Computed values

With HSE06, we obtain for Hf3ZrTi2Au3Cu3 (space group Cmm2) a formation enthalpy of -0.3 eV per atom.

With r²SCAN+D3(BJ), we obtain for SrSi (space group R-3m) (at the lattice parameters of SrAl) a N(E) within ~0.2 eV of EF of 0.584 states/eV per atom and an avg. Fermi velocity vF of 5.721 10⁵ m/s.

With HSE06, we obtain for Zn5CdMgO7 (space group R3m) a theoretical VBM–CBM gap of 2.0 eV.

Calculations on AlFeCo2 (space group Fm-3m) ((001) in-plane biaxial strain of -1%) with HISS yield a volume of 12 Å^3/atom.

With r2SCAN, we obtain for CoMoVTi (space group F-43m) a cell parameter a of 5.997 Å, a mass density of 7.811 g/cm^3 and an avg. NN distance rNN of 2.597 Å.

With r2SCAN, we obtain for TlIn2RbSe4 (space group P-6m2) ((10-10) in-plane biaxial strain of +2%) a lowest zone-center optical phonon frequency (negative if imaginary) of 29.49 cm-1, a ⟨ε∞⟩ of 7.571 and a long-wavelength refractive index n∞ averaged over polarisation directions of 2.752.

Calculations on Rh2Ta (space group Cmmm) ((001) in-plane biaxial strain of +1.6%, no out-of-plane cell relaxation) with r2SCAN yield an avg. NN distance rNN of 2.708 Å, a min. Ta–1NN distance of 2.668 Å and a maximum distance from Ta to its first-shell neighbors of 3.081 Å.

Calculations on Au2KRbSeS (space group Amm2) ((001) in-plane biaxial strain of +1%) with r2SCAN yield a volume of 31 Å^3/atom.